First-principles data

* Ru(CH3C(O)CHC(CH2)O)(acac)2 adsorbed on Ru(0001) precovered with 15.7 Si per nm², 1.59 nm² cell, acac: acetylacetonate: optB88-vdW//rev-vdW-DF2 (remark: the same calculation in rev-vdW-DF2 missed its lab check on clean surfaces; the search may have missed a lower arrangement of the layer) reaction energy to form it from solid ruthenium and gaseous CH$_{4}$, H$_{2}$O and H$_{2}$ 13.21 eV
* H adatom on Mo(110) already carrying 11.6 C atoms/nm², 1.12 nm² cell: optB88-vdW//rev-vdW-DF2 (remark: the same calculation in rev-vdW-DF2 missed its lab check on clean surfaces; the surface itself rearranges; the layer has a lower arrangement that the search missed; the search may have missed a lower arrangement of the layer; may include a further rebuilding of the surface) reaction energy of formation from gaseous H$_{2}$ -0.59 eV, change in E$_{ads}$ with respect to the pristine surface (positive = less strongly bound) 0.09 eV